Calculated properties

compound & symmetry & method & remark & result \\
\hline
Al$_3$BSbAs$_3$ & Amm2 & GGA-PBEsol & - & volume 22 Å^3/atom \\
AgCo$_3$La$_2$Si$_4$ & C222 & mBEEF & doubtful: it includes the strain energy of another functional's geometry & enthalpy of mixing ΔH$_{mix}$ from the I4/mmm end members LaAg$_2$Si$_2$ and LaCo$_2$Si$_2$ 30.57 meV/atom \\